Al6As2P3Sb [P3m1, No. 156] was studied in DFT (LDA) (remark: doubtful), where its electron effective mass equals 0.36 m_e.

Within DFT (LDA), CNRu2W2 [Pm, No. 6] is found to have a formation energy of -0.08 eV/atom.